Si dangling bond back-bonded to three C atoms near the Al2O3/4H-SiC(0001) interface, 0.9 Å into the 4H-SiC from interface 1, the Si face, (0001), of 4H-SiC against Al2O3, total charge +1, reaction: Si-H → bare Si + H in a nearby bond | r²SCAN (remark: one path at one site in one model; the end is hardly a minimum; the same calculation in HSE06 missed its lab check) | energy of the final state relative to the neutral passivated site alone and a hole at the valence edge of 4H-SiC: 2.47 eV